Q: What does HSE06 give for O interstitial in the interfacial region of Al<sub>2</sub>O<sub>3</sub> on Ga-terminated (001) GaAs (0.5 Å into the GaAs from interface 2, the lower cation-terminated (001) face of GaAs against Al2O3, bonded to 1 As + 1 Ga at charge 0, bonded to 1 Al + 2 Ga at charge -2) (remark: one site in one model; its depth differs with its charge)?
A: The total spin magnetic moment (q = -1) is 1 μ_B, the minimum bond length at the O atom (O–Al bond), charge state -1 is 1.821 Å, the Q(O) from IAO analysis, charge state -1 is -0.82 e and the highest Hirshfeld atomic spin density, on As, q = -1 is 0.62 μ_B.

Task: estimate the HSE06 result for V_O plus 2 N replacing 2 neighboring O, near the a-ZrO<sub>2</sub>/a-Al<sub>2</sub>O<sub>3</sub> heterointerface (in the amorphous Al<sub>2</sub>O<sub>3</sub>, 0.1 Å away from interface 1) (remark: one site in one model; involves a charge at which two N have bonded as N2 or its anion).
Answer: total spin magnetic moment (q = +6) 0.00 μ_B

Task: estimate the HSE06 result for C on O's site with added H near the interface of amorphous HfO2 on amorphous In3GaZn2O8 (0.5 Å into the amorphous In3GaZn2O8 from interface 1) (remark: one site in one model).
Answer: total spin magnetic moment (q = 0) 1 μ_B and highest Hirshfeld atomic spin density, on C, q = 0 0.56 μ_B

Task: estimate the HSE06 result for near-interfacial H_i defect in an a-Al<sub>2</sub>O<sub>3</sub>/a-Si<sub>3</sub>N<sub>4</sub> stack (host a-Si<sub>3</sub>N<sub>4</sub>, depth from interface 2: 1.1 Å, bonded neighbors: 1 O at q = +1, 1 Al and 1 Si at q = -1) (remark: one site in one model; its depth differs with its charge).
Answer: total spin magnetic moment (q = +1) 0.00 μ_B, minimum bond length at the H atom (H–O bond), charge state +1 0.974 Å and Q(H) from IAO analysis, charge state +1 0.39 e

Task: estimate the HSE06 result for a Si dangling bond (backed by two O and one Si) with Al in place of the Si near the interface of SiO2 on Si(001) (model 2) (in the amorphous SiO<sub>2</sub>, 0.9 Å away from interface 1) (remark: one site in one model; the defect moves or rebonds away from this site).
Answer: total spin magnetic moment (q = -1) 1 μ_B, minimum bond length at the Al atom (Al–O bond), charge state -1 1.734 Å, Q(Al) from IAO analysis, charge state -1 1.15 e and highest Hirshfeld atomic spin density, on Si, q = -1 0.51 μ_B

Task: estimate the HSE06 result for interstitial-type H defect near the interface of an orthorhombic Hf<sub>0.5</sub>Zr<sub>0.5</sub>O<sub>2</sub>(100) layer on non-crystalline SiO<sub>2</sub> (1.8 Å from interface 1 in a-SiO<sub>2</sub>, bonded to 1 O for q = +1 and to 1 Si for q = -1) (remark: one site in one model; its depth differs with its charge).
Answer: total spin magnetic moment (q = -1) 0.00 μ_B, minimum bond length at the H atom (H–Si bond), charge state -1 1.479 Å and Q(H) from IAO analysis, charge state -1 -0.17 e

Task: estimate the HSE06 result for an O vacancy with added H and F near the interface of nitrided SiO2 on the polar faces of 4H-SiC (0.9 Å from interface 1 on the nitrided amorphous SiO<sub>2</sub> side, Si face (0001) of 4H-SiC) (remark: one site in one model).
Answer: total spin magnetic moment (q = +1) 1 μ_B and highest Hirshfeld atomic spin density, on C, q = +1 0.65 μ_B

Q: What does HSE06 give for Al on Ga's site with added H near the interface of amorphous SiO2 on β-Ga2O3(-201) (2.5 Å on the β-Ga<sub>2</sub>O<sub>3</sub> side of interface 1) (remark: one site in one model; its depth differs with its charge)?
A: The total spin magnetic moment (q = +3) is 0.00 μ_B.

Q: What does HSE06 give for interstitial H near the interface of SiO2 on Si0.5Ge0.5(001) strained to Si (5.4 Å into the amorphous SiO2 from interface 1, bonded to 1 O at charge +1, bonded to 1 Si at charge -1) (remark: one site in one model)?
A: The total spin magnetic moment (q = 0) is 1 μ_B, the Q(H) from IAO analysis, charge state 0 is 0.01 e and the highest Hirshfeld atomic spin density, on H, q = 0 is 0.86 μ_B.

Q: What does HSE06 give for free-standing GaSe monolayer with Pb at the Ga site (remark: such sites, shapes and spins missed their lab check)?
A: The net spin polarization N_↑ − N_↓ in the +1 charge state is 0.0 μ_B, the d<sub>min</sub>(Pb–Se) in charge state +1 is 2.70 Å, the net Bader charge of Pb in the +1 charge state is 0.69 e, the net spin polarization N_↑ − N_↓ in the 0 charge state is 1 μ_B, the d<sub>min</sub>(Pb–Se) in charge state 0 is 2.77 Å and the net Bader charge of Pb in the 0 charge state is 0.69 e.

Q: What does HSE06 give for an O vacancy with added H and OH near the interface of HfO2/SiO2 on Si(001) (0.1 Å from the upper (001) face of Si, interface 1, into amorphous SiO<sub>2</sub>) (remark: one site in one model)?
A: The total spin magnetic moment (q = 0) is 0.00 μ_B.

Q: What does HSE06 give for nitrogen on the oxygen site near the Al<sub>2</sub>O<sub>3</sub>/GaN(0001) interface (1.1 Å into amorphous Al<sub>2</sub>O<sub>3</sub> from interface 1, Ga face (0001) of GaN against Al<sub>2</sub>O<sub>3</sub>, site bonded to 2 Al + 1 Ga) (remark: one site in one model)?
A: The total spin magnetic moment (q = 0) is 1 μ_B, the minimum bond length at the N atom (N–Al bond), charge state 0 is 1.887 Å, the Q(N) from IAO analysis, charge state 0 is -0.64 e and the highest Hirshfeld atomic spin density, on N, q = 0 is 0.79 μ_B.